r2SCAN+rVV10 on rev-vdW-DF2 geometries run on pristine (110) surface of rutile GeO₂, ordered monolayer of the amine C8H19N (R-NH2 → RNH2*, R = octyl), molecular coverage 4.2 nm⁻², 3 per periodic cell (remark: this kind of calculation missed its lab check; sensitive to the slab's thickness; such changes were mostly too negative; not every molecule is bonded to the surface) finished: change in work function on coating (the step in the vacuum level, with no band bending) = -2.89 eV
LDA run on wurtzite AlN with As on 2.08% of the anion sites, stress-free, Al48N47As cell, single domain (remark: the same calculation in r2SCAN+rVV10 missed its lab check) finished: piezoelectric constant d33 = 6.2 pm/V, piezoelectric constant d31 = -2.5 pm/V, piezoelectric constant d15 = -3.2 pm/V, piezoelectric constant d33,f of a clamped film (along c) = 4.64 pm/V